Simulation summary

Within DFT (r2SCAN), the (100) surface of Ga5NP4 (Imm2) (3.7 Å film) is found to have a surface energy of 0.7 J/m².

Within PET-OMAD-S (machine-learned potential), the (110) surface of IrIn3 (Pnma) (8.3 Å film) is found to have a surface energy of 0.9 J/m².

Within PET-MAD-S 1.6 (machine-learned potential), the SnRaLi₂Se₄ (100) surface (I4̄2m, No. 121) (d_slab = 10.7 Å) is found to have a surface energy of 0.4 J/m².

Within hybrid DFT (HSE06), the IrLaGe₂ (001) surface (Cmcm, No. 63) (d_slab = 4.4 Å) (remark: doubtful: it includes the strain energy of another functional's geometry) is found to have a surface energy of 1.1 J/m².

Within hybrid DFT (HSE06), the AlZnLa (001) surface (Pnma, No. 62) (d_slab = 11.2 Å) (remark: doubtful: it includes the strain energy of another functional's geometry) is found to have a surface energy of 1.4 J/m².

Within WC, the AgPd₂Sr₂ (100) surface (P4/mbm, No. 127) (d_slab = 7.4 Å) (remark: doubtful: it includes the strain energy of another functional's geometry) is found to have a surface energy of 0.9 J/m².

Within DFT (r2SCAN), the (110) surface of Ir2Ni (I4/mmm) (9.5 Å film) is found to have a surface energy of 2.9 J/m².

Within SevenNet-l3i5 (machine-learned potential), the FeCuCa₂O₃S (100) surface (P4/nmm, No. 129) (d_slab = 5.6 Å) is found to have a surface energy of 0.7 J/m².

Within vdW-DF-cx, the (100) surface of Ag3Zn4Al4 (P-1) (4.7 Å film) (remark: doubtful: it includes the strain energy of another functional's geometry) is found to have a surface energy of 1.4 J/m².

Within r²SCAN+SOC, the Al₄RhIr₃ (100) surface (I4/mmm, No. 139) (d_slab = 8.4 Å) (remark: doubtful: it includes the strain energy of another functional's geometry) is found to have a surface energy of 2.1 J/m².

Within DFT (r2SCAN), the (110) surface of YHfIr2 (P4/mmm) (4.5 Å film) is found to have a surface energy of 1.6 J/m².

The (11-20) surface of BaMgAuZn (R3m) (9.4 Å film) was studied in DFT (r2SCAN), where its surface energy equals 0.7 J/m².

Within hybrid DFT (HSE06), the antifluorite K₂Po (111) surface (d_slab = 19.1 Å) is found to have a surface energy of 0.1 J/m².

Within DFT (r2SCAN), the GaIn₄As₃Sb₂ (112̄0) surface (R3m, No. 160) (d_slab = 6.6 Å) is found to have a surface energy of 0.5 J/m².

The (11-20) surface of Cu7Al (R-3m) (6.4 Å film) was studied in PET-OMat-S (machine-learned potential), where its surface energy equals 1.5 J/m².

The (100) surface of SrV3O8 (C2/m) (12.9 Å film) was studied in SevenNet-l3i5 (machine-learned potential), where its surface energy equals 1.1 J/m².

The (001) surface of YZn3 (Pnma) (9.9 Å film) was studied in DFT (PBEsol), where its surface energy equals 1.3 J/m².

Within PBEsol+D3(BJ), the Cd₂KCsP₂ (112̄0) surface (P3̄m1, No. 164) (d_slab = 8.8 Å) (remark: doubtful: it includes the strain energy of another functional's geometry) is found to have a surface energy of 0.7 J/m².

the AuAsTe (010) surface (P1̄, No. 2) (d_slab = 10.7 Å) was studied in DFT (PBEsol), where its surface energy equals 0.2 J/m².

the Ru₃Ti₅ (110) surface (P4/mmm, No. 123) (d_slab = 4.3 Å) was studied in PET-MAD-S 1.6 (machine-learned potential), where its surface energy equals 2.3 J/m².

the VCaGe₃ (101̄0) surface (P6₃/mmc, No. 194) (d_slab = 21.3 Å) was studied in PET-OMAD-S (machine-learned potential), where its surface energy equals 0.9 J/m².

Within hybrid DFT (HSE06), the ordered FrBr₀.₄I₀.₆ (110) surface (C2/m, No. 12) (d_slab = 5.1 Å) is found to have a surface energy of 0.1 J/m².

the PtU (112̄0) surface (R3̄m, No. 166) (d_slab = 7.1 Å) was studied in MACE-MPA-0 (machine-learned potential), where its surface energy equals 1.6 J/m².

The (11-20) surface of Pb2CdSTe2 (P-3m1) (8.7 Å film) was studied in DFT (r2SCAN), where its surface energy equals 0.2 J/m².

the CuSbS (010) surface (Pnma, No. 62) (d_slab = 5.9 Å) was studied in SOGGA (remark: doubtful: it includes the strain energy of another functional's geometry), where its surface energy equals 0.3 J/m².

The (111) surface of Cu3Si (Pm-3m) (10.4 Å film) was studied in HSE03 (remark: doubtful: it includes the strain energy of another functional's geometry), where its surface energy equals 1.0 J/m².

the AuZr₃C (110) surface (Cmcm, No. 63) (d_slab = 6.5 Å) was studied in DFT (r2SCAN), where its surface energy equals 2.0 J/m².

the Bi₂Sc₂La₂P (100) surface (I4/mmm, No. 139) (d_slab = 4.8 Å) was studied in PET-MAD-S 1.6 (machine-learned potential), where its surface energy equals 0.8 J/m².

Within DFT (PBEsol), the α-Po (001) surface (d_slab = 9.9 Å) is found to have a surface energy of 0.2 J/m².

the Y₆AsN₂S₂ (110) surface (C2/m, No. 12) (d_slab = 5.3 Å) was studied in DFT-LDA (remark: doubtful: it includes the strain energy of another functional's geometry), where its surface energy equals 1.3 J/m².

Within DFT (r2SCAN), the SnKH (100) surface (Ama2, No. 40) (d_slab = 9.3 Å) is found to have a surface energy of 0.4 J/m².

Within vdW-DF2, the Cu₉ScCa₂ (100) surface (C2/m, No. 12) (d_slab = 12.2 Å) (remark: doubtful: it includes the strain energy of another functional's geometry) is found to have a surface energy of 0.6 J/m².